DFT results

Co3Ni in P-6m2, at 8 GPa by PBEsol -> density of states N(E) averaged over approximately EF ± 0.2 eV 0.952 states/eV per atom, mean Fermi speed 3.049 10⁵ m/s, degree of spin polarisation around EF -67.22 %, largest atomic spin magnetic moment 1.575 Bohr magnetons, local orbital moment on the most magnetic species 0.063 Bohr magnetons